Simulation summary

cyclo[C(CHCH)CHCHCHCHCH]* → cyclo[C(CHC)CHCHCHCHCH]* + H* on Mo(111) by harmonic transition-state theory on optB88-vdW//rev-vdW-DF2 (remark: the same calculation in rev-vdW-DF2 missed its lab check on barriers) -> log10 k_fwd (s⁻¹) at 200 °C 8.8, log10 k_fwd (s⁻¹) at 300 °C 9.6, log10 k_fwd (s⁻¹) at 400 °C 10.1, lg(k_rev/s⁻¹) at 300 °C, site-normalised, unit coverages 4.0
*CHCHC(O)CHC → *CCHC(O)CHC + *H over Ru(0001) by harmonic transition-state theory on rev-vdW-DF2 (remark: this method missed its lab check on barriers) -> log10 k_fwd (s⁻¹) at 200 °C 11.2, log10 k_fwd (s⁻¹) at 300 °C 11.6, log10 k_fwd (s⁻¹) at 400 °C 11.9, lg(k_rev/s⁻¹) at 300 °C, site-normalised, unit coverages 8.4
reaction cyclo[C(CH3)(O)CHCHCHCH]* → (MeCp)* + O* on Ir(111) by harmonic transition-state theory on optB88-vdW//rev-vdW-DF2 (remark: the same calculation in rev-vdW-DF2 missed its lab check on barriers) -> log10 k_fwd (s⁻¹) at 200 °C 3.9, log10 k_fwd (s⁻¹) at 300 °C 5.5, log10 k_fwd (s⁻¹) at 400 °C 6.7, lg(k_rev/s⁻¹) at 300 °C, site-normalised, unit coverages 1.8
Rh–F bond scission in RhF* to give Rh* and F* on Si-modified Rh(111) (15.9 Si adatoms per nm²), surface cell area 1.01 nm² by harmonic transition-state theory on r2SCAN+rVV10//rev-vdW-DF2 (remark: the same calculation in rev-vdW-DF2 missed its lab check on clean surfaces' barriers; the slab's lower magnetic state isn't used) -> log10 k_fwd (s⁻¹) at 200 °C 9.0, log10 k_fwd (s⁻¹) at 300 °C 9.6, log10 k_fwd (s⁻¹) at 400 °C 10.0, lg(k_rev/s⁻¹) at 300 °C, site-normalised, unit coverages 3.2
decomposition of chemisorbed or physisorbed CH3CH(CH3)CH3 to surface-bound CH3C(CH3)CH3 and H on N/Ti-terminated TiN(100) by harmonic transition-state theory on r2SCAN+rVV10//rev-vdW-DF2 (remark: the same calculation in rev-vdW-DF2 missed its lab check on barriers) -> log10 k_fwd (s⁻¹) at 200 °C -3.6, log10 k_fwd (s⁻¹) at 300 °C -1.0, log10 k_fwd (s⁻¹) at 400 °C 0.8, lg(k_rev/s⁻¹) at 300 °C, site-normalised, unit coverages 6.1, log10 of the reaction probability per gas-surface collision at 300 °C -12.2